We ran r²SCAN+rVV10 on Li2ZnCl4 [Fd-3m] and found that its magnetic moment is 0.00 Bohr magnetons per atom. When PbSc2Se4 [Pnma] is calculated with r²SCAN+rVV10, the ΔE_f is -1.60 eV per atom. We ran r2SCAN meta-GGA on orthorhombic NbVO₅ [Cmcm, No. 63] and found that its average volume per atom is 16.8 Å³ per atom. When hexagonal LaMgCu₂ [P6₃/mmc, No. 194] is calculated with r2SCAN meta-GGA, the bulk resistivity at room temperature is 35.5 uOhm cm. When anti-Ruddlesden–Popper Ca₄Bi₂O is calculated with HSE06 hybrid DFT, the theoretical minimum direct band gap is 1.74 eV. We ran r²SCAN, from the optical spectrum on rhombohedral Sc₃Mg₅Cu₅Sn₈ [R3m, No. 160] and found that its plasma frequency of the Drude term is 3.05 eV. We ran DD-RSH-CAM with spin-orbit coupling on monoclinic HgAlS₂ [P2₁/c, No. 14] and found that its theoretical difference between the lowest direct and fundamental band gaps (E_dir − E_g) in DD-RSH-CAM is 0.19 eV. When elpasolite-type Cs₂AgInF₆ is calculated with HSE06 hybrid DFT, the ε_s is 9.6. When trigonal KLiIn₂Sb₂ [P3m1, No. 156] is calculated with r2SCAN meta-GGA, the CBM effective mass is 0.07 mₑ. When BeICl [Cmmm] is calculated with r²SCAN+rVV10, the magnetic moment is 0.00 Bohr magnetons per atom. When cubic MgPdSi [F4̄3m, No. 216] is calculated with r2SCAN meta-GGA, the average volume per atom is 17.4 Å³ per atom. When Zr₂AlN MAX phase is calculated with DFT (PBE), the ΔE_f is -1.10 eV per atom. When cubic cesium astatide (CsAt) [Fm3̄m, No. 225] is calculated with HSE06 hybrid DFT, the theoretical minimum direct band gap is 4.12 eV. When tetragonal Y₂AlH₂ [I4/mmm, No. 139] is calculated with r2SCAN meta-GGA, the magnetic moment is 0.00 Bohr magnetons per atom. We ran r²SCAN+rVV10 on tetragonal TlPbTe₂Cl₂ [P4mm, No. 99] and found that its minimum principal-axis plasma energy ħω_p,min is 0.08 eV, its solar-weighted absorptance of a planar surface is 44 %, its negative of the ratio of the real to the imaginary part of the permittivity at 1550 nm is 3.65, its power reflection coefficient at 1550 nm is 70 % and its reflectance difference between polarizations at 1550 nm is 72 points. When chalcopyrite copper gallium sulfide [I4̄2d, No. 122] is calculated with r²SCANh, the theoretical minimum direct band gap is 2.03 eV and the calculated density is 4.41 g cm⁻³. As measured, it has a band gap of 2.38 eV (chalcopyrite, 298 K) and a density of 4.35 g/cm³ (gallite, calculated from X-ray cell).